DFT results

CaPd4Si2 (P42/mnm) | anisotropic Eliashberg theory in r²SCAN | Tc (anisotropic Eliashberg, r2SCAN): 0.3 K
orthorhombic Ni2RhIn3 (Cmmm, No. 65) | anisotropic Eliashberg theory in r²SCAN | Tc (anisotropic Eliashberg, r2SCAN): 0.0 K
trigonal RhGe4 (P3121, No. 152) | anisotropic Eliashberg theory in r²SCAN | Tc (anisotropic Eliashberg, r2SCAN): 2.3 K; vs observed: superconducting temperature = 2.5 K (hexagonal)
tetragonal Pd8Pb (I4/mmm, No. 139) | anisotropic Eliashberg theory in r²SCAN | Tc (anisotropic Eliashberg, r2SCAN): 0.0 K
hexagonal MoBeB (P63/mmc, No. 194) | anisotropic Eliashberg theory in r²SCAN | Tc (anisotropic Eliashberg, r2SCAN): 0.3 K
tetragonal molybdenum monoboride | anisotropic Eliashberg theory in r²SCAN | Tc (anisotropic Eliashberg, r2SCAN): 0.7 K
orthorhombic Ta2NbC3 (Immm, No. 71) | anisotropic Eliashberg theory in r²SCAN | Tc (anisotropic Eliashberg, r2SCAN): 10.9 K
Sc3Ni20P6 (Fm-3m) | anisotropic Eliashberg theory in r²SCAN | Tc (anisotropic Eliashberg, r2SCAN): 0.0 K
kotulskite (palladium monotelluride) | anisotropic Eliashberg theory in r²SCAN | Tc (anisotropic Eliashberg, r2SCAN): 4.2 K; vs observed: superconducting temperature = 3.85 K (B8_1)